CaMgS₂ [R-3m, No. 166]
functional: WC
calculated band-gap energy: 2.76 eV